Crystal  Case  Functional  Remark  Ru 3d5/2 core-level binding energy (CLBE, Fermi-level reference, aligned to one measured peak) [eV]  Ru 3d5/2 core-level shift with respect to the substrate line [eV]  Ru 3d5/2 BE shift from the substrate line (initial-state part only) [eV]  Final-state component of the Ru 3d5/2 CLS (referenced to the substrate line) [eV]
Ru(0001)-p(2×2)-O (θ = 1/4, hcp sites)  surface Ru atom (bonded to 9 Ru, and to O and C of the adsorbate; 1.2 Å below the adsorbate-free surface's top heavy atom; one of 2 alike) beside the adsorbed product of the step Ru(dmbd)(CO)3 → Ru(dmbd)(CO)2* + CO* (dmbd = 2,3-dimethylbutadiene), areal coverage of 0.99 per square nanometer  r2SCAN ΔSCF on r2SCAN+rVV10 geometries  its lab check passed, but had no case like this; the product may have lower forms  279.77  -0.22  -0.19  -0.03